First-principles data

ordered Sn₀.₂₅Si₀.₂₅Ge₀.₅ [I-42d], (110) surface, slab thickness 8.3 Å, H-passivated by DFT-PBE -> slab thickness between the outermost non-H nuclei 6.415 Å, d_min (non-H atoms only) 2.403 Å
Ge4H, sheet by DFT-PBE -> valence band maximum below the vacuum level 4.37 eV
MoCu2Al [P4/mmm], (110) surface, 7.9 Å film by DFT (LDA) (remark: doubtful: it includes the strain energy of another functional's geometry) -> E_surf 2.08 J m-2
NiSeS [P21/c] by DFT-PBE -> mean atomic volume 16.5 A^3/atom
GeSi5N8 [Pm], neutral N vacancy (site 2 of 8), 28-atom cell by DFT-PBE (remark: doubtful) -> total magnetic moment per cell 0.956 Bohr magnetons
Mo3Al [Immm], (010) surface, 4.4 Å film by DFT-PBE -> average nearest-neighbor distance 2.609 Å, height difference between the highest and lowest nuclei in the film 2.368 Å, min. internuclear distance 2.523 Å
ordered PtSe₁.₅Te₀.₅ [P3m1], two-dimensional (2D) nanosheet, 1-layer slab by PBE+D3(BJ) (remark: doubtful: the gap is so narrow that the bands may be crossed or inverted) -> calculated bandgap energy 0.05 eV
ordered Sc₀.₆In₀.₄N [I4/mmm] by DFT (LDA) -> mh* (harmonic average over directions) 0.514 m_e
Nb₂Ta₂C₃ [R3m], neutral V_Ta (3-fold site), 28-atom host supercell, chemical potentials taken from the elemental phases by DFT-PBE -> formation energy 4.35 eV
Sc₃Y₂N₅ [I4/mmm] by MACE-MPA-0 (machine-learned potential) -> elastic stiffness coefficient c44 149.4 GPa, Poisson's ratio from the Hill-averaged bulk and shear moduli 0.189
Mo₃TiGe₈ [Pm] by PET-MAD-S 1.6 (machine-learned potential) -> mean atomic volume 15.8 A^3/atom
ordered AlSb₀.₂₅P₀.₇₅ [P-43m] by DFT (LDA) -> calculated bandgap energy 0.45 eV
cuprous oxide (Cu₂O) [Pn-3m], (111) surface, thickness t = 4.9 Å by SevenNet-l3i5 (machine-learned potential) -> E_surf 0.78 J m-2
CoNi3Si8 [Cmmm], neutral Si vacancy (next to 2 Co, 2 Ni and 6 Si), 24-atom cell by DFT-PBE -> average outward displacement of the defect's nearest neighbors -0.006 Å, maximum atomic displacement in the host lattice 0.066 Å
ordered Ge₀.₇₅Si₀.₂₅ [P-6m2], Sb_Si, 25% Sb doping by DFT-r2SCAN -> calculated HOMO-LUMO gap 0.000 eV
PtFe₃, (111)-oriented film, t ≈ 9 Å, outermost Fe atoms replaced with Mn by DFT-PBE -> density of states within about 0.2 eV of the Fermi energy 1.122 states/eV per atom, spin polarisation near the Fermi level -57.82 %, maximum local spin moment 3.508 Bohr magnetons
SnTa₁₂GeSi₂ [Fm-3] by PET-OMAD-S (machine-learned potential) -> transverse acoustic velocity vT in polycrystalline form 2.356 km/s, Debye temperature derived from elastic moduli 305.9 K
LiVF3 [R3c] by DFT-r2SCAN -> maximum local spin moment 2.711 Bohr magnetons
SnCu₃ [P6₃/mmc], (0001) surface, thickness t = 6.5 Å by DFT-PBE -> average nearest-neighbor distance 2.655 Å, height difference between the highest and lowest nuclei in the film 4.882 Å, min. internuclear distance 2.607 Å
3R-NbS2 [R3m], Cl substituting for S (site 1 of 2), 12.5% Cl by PBE+D3(BJ) -> lattice parameter along the a axis 3.294 Å, cell parameter along the c axis 17.81 Å, average nearest-neighbor distance at the 3-coordinate dopant site 2.554 Å, change in average atomic volume 0.791 %
B1 potassium fluoride, (001) surface, thickness t = 10.8 Å by TPSS -> valence band maximum below the vacuum level 5.98 eV [measured: KF (Fm-3m): ionisation energy = 10.44 eV (photoelectric threshold)]
zinc telluride (ZnTe) [P6₃mc] by DFT-PBEsol -> lattice parameter along the a axis 4.288 Å, cell parameter along the c axis 21.06 Å
Be4Te3Se [P-43m] by DFT (LDA) -> calculated largest Eg near the Fermi energy 1.888 eV, calculated HOMO-LUMO gap 1.888 eV
δ′-dititanium nitride, C_N, 1 in every 10 substituted by DFT-r2SCAN -> energy of substitution 2.00 eV